Simulation summary

Task: estimate the r2SCAN result for CoPdNi(100) surface (space group C2/m) (film 10.6 angstroms in thickness).
Answer: mean nearest-neighbour distance 2.457 Å, distance between the top and bottom atomic planes of the slab 8.803 Å and shortest interatomic distance 2.352 Å

Task: estimate the PBEsol result for a slab cut parallel to the (001) plane of CoCr2Te4 (thickness ≈ 12 Å, indices referred to the ordered cell, S substituted for the outermost Te).
Answer: mean nearest-neighbour distance 2.422 Å, vertical height h between the lowest and highest atoms 10.09 Å and nearest-neighbour separation between a substitutional atom and the host film 2.137 Å

Task: estimate the HSE06 result for the (100) surface of InAl2As2Sb (space group I-4m2) (10.6 Å film).
Answer: mean nearest-neighbour distance 2.527 Å, distance between the top and bottom atomic planes of the slab 9.115 Å and shortest interatomic distance 2.425 Å

Q: What does r2SCAN give for Nb4NiAs(101) surface (space group P4/mcc) (film 5.8 angstroms in thickness)?
A: The mean nearest-neighbour distance is 2.541 Å, the distance between the top and bottom atomic planes of the slab is 4.769 Å and the shortest interatomic distance is 2.381 Å.

Task: estimate the PBEsol result for SnGe4S3Te2(11-20) surface (space group R3m) (film 6.0 angstroms in thickness).
Answer: mean nearest-neighbour distance 2.486 Å, distance between the top and bottom atomic planes of the slab 4.293 Å and shortest interatomic distance 2.208 Å

Q: What does PBEsol give for a slab cut parallel to the (10-11) plane of Mn3Sn2 (thickness ≈ 9 Å, Si substituted for the outermost Sn) (remark: doubtful)?
A: The mean nearest-neighbour distance is 2.452 Å, the vertical height h between the lowest and highest atoms is 7.309 Å and the nearest-neighbour separation between a substitutional atom and the host film is 2.369 Å.

Task: estimate the PBEsol result for a slab cut parallel to the (001) plane of ZrTi3Nb3 (thickness ≈ 15 Å, indices referred to the ordered cell, Hf substituted for the outermost Zr).
Answer: mean nearest-neighbour distance 2.718 Å, vertical height h between the lowest and highest atoms 13.67 Å and nearest-neighbour separation between a substitutional atom and the host film 2.785 Å

Task: estimate the r2SCAN result for NiPtBi2(10-10) surface (space group P-3m1) (film 11.1 angstroms in thickness).
Answer: mean nearest-neighbour distance 2.683 Å, distance between the top and bottom atomic planes of the slab 9.564 Å and shortest interatomic distance 2.639 Å

Q: What does PBEsol give for a slab cut parallel to the (001) plane of BaSnBi2 (thickness ≈ 9 Å, indices referred to the ordered cell, Sb substituted for the outermost Bi)?
A: The mean nearest-neighbour distance is 3.096 Å, the vertical height h between the lowest and highest atoms is 7.043 Å and the nearest-neighbour separation between a substitutional atom and the host film is 2.942 Å.

Task: estimate the r2SCAN result for the (010) surface of Sn5BiSe6 (space group C2/m) (18.6 Å film).
Answer: mean nearest-neighbour distance 2.859 Å, distance between the top and bottom atomic planes of the slab 17.00 Å and shortest interatomic distance 2.805 Å

Task: estimate the PBEsol result for a slab cut parallel to the (001) plane of CaLaSi2 (thickness ≈ 13 Å, indices referred to the ordered cell, Sn substituted for the outermost Si).
Answer: mean nearest-neighbour distance 2.777 Å, vertical height h between the lowest and highest atoms 12.61 Å and nearest-neighbour separation between a substitutional atom and the host film 2.675 Å

Task: estimate the r2SCAN result for Pd5Sn(100) surface (space group C2/m) (film 8.3 angstroms in thickness).
Answer: mean nearest-neighbour distance 2.717 Å, distance between the top and bottom atomic planes of the slab 6.797 Å and shortest interatomic distance 2.693 Å